When C15 NbCr2 (-2.4% uniaxial strain along [110]) is calculated with DFT (r2SCAN), the softest optical mode frequency at q = 0 (negative if unstable) is 195.2 cm-1.